Simulation summary

Compound	Space group	System	Theory	Calculated energy band gap [eV]
InGa4ScN6	Pmm2	-	r2SCAN	1.63
SrPd2Al	R-3m	(11-20) facet, 8.7 Å thick film	optB88-vdW	0.00